| Formula | Symmetry | Case | Method | Remark | Result |
|---|---|---|---|---|---|
| ordered AlSe0.5S0.5 | P-6m2 | +1.6% biaxial strain in the (0001) plane | PET-OMat-S+D3(BJ) (machine-learned potential) | - | total energy per atom referenced to zero strain 4.387 meV/atom; average in-plane normal stress (+ tensile, − compressive) 1.865 GPa |
| C1 Ge5 Si6 | P3m1 | +3% biaxial strain in the (0001) plane | PET-MAD-S 1.6 (machine-learned potential) | - | total energy per atom referenced to zero strain 19.23 meV/atom; average in-plane normal stress (+ tensile, − compressive) 5.044 GPa |
| half-Heusler TiPtGe | - | +1% biaxial strain in the (111) plane, other dimensions held | DFT-LDA | doubtful: it includes the strain energy of another functional's geometry | total energy per atom referenced to zero strain 12.02 meV/atom |
| Li1 Sc1 Te4 | P2_1/c | +1.5% shear strain between [010] and [001] | DFT-LDA | - | total energy per atom referenced to zero strain 0.269 meV/atom; τ_shear 0.234 GPa |
| Al2 N7 Sc5 | R-3m | +1.5% uniaxial strain along [11-20] | DFT (PBE) | - | total energy per atom referenced to zero strain 2.464 meV/atom; uniaxial stress (+ tensile, − compressive) 5.110 GPa |
| ordered Ba0.5Ca0.5TiO3 | P4/mmm | -2% uniaxial strain along [001] | r²SCAN+SOC | - | total energy per atom referenced to zero strain 4.632 meV/atom; uniaxial stress (+ tensile, − compressive) -6.306 GPa |
| ZrSnS4 | - | sheet, +1.6% uniaxial strain in its plane, at right angles to a shortest lattice vector | PET-MAD-S 1.6 (machine-learned potential) | - | total energy per atom referenced to zero strain 2.003 meV/atom; uniaxial stress (tension positive) 0.979 N/m |
| CdI2-type hafnium disulphide | - | +2.25% shear strain between [1-100] and [11-20] | DFT-LDA | - | total energy per atom referenced to zero strain 2.049 meV/atom; τ_shear 1.403 GPa |